Calculated properties

Formula; Functional; Remark; Shortest Ir-Ir contact [Å]
the Σ85 (760)[001] symmetric tilt grain boundary in fcc Ir; DFT (r2SCAN); a lower structure may exist; 2.49